First-principles data

With SevenNet-l3i5 (machine-learned potential), we obtain for AlB2P2Sb [P3m1] a cell volume per atom of 16.3 Å3/atom. Measurements on MnSe2 (P-3m1) find a saturation moment per atom of 1.3 μB (monolayer, film, approximate, MBE-grown on GaSe-seeded GaAs). With rVV10, we obtain for 1T-manganese diselenide [P-3m1] a magnetic moment per atom of 0.96 μ_B/atom. Calculations on InGa2Al [P4/mmm] with PBEsol yield a cell volume per atom of 19.3 Å3/atom. With r2SCAN, we obtain for Pd2CuAu [P4/mmm] a frequency of the lowest Γ-point optical mode (negative values denote imaginary frequencies) of 86.05 1/cm.